First-principles data

Q: What does LDA give for DyY in P-6m2 (+1.6% uniaxial deformation along [0001])?
A: The unit-cell edge length a is 3.466 Å, the c-axis length is 5.589 Å, the mass density is 7.179 g/cm³, the ⟨dNN⟩ is 3.437 Å, the minimum first-shell coordination distance d_min of Dy is 3.437 Å and the d_max from Dy to its first coordination shell is 3.466 Å.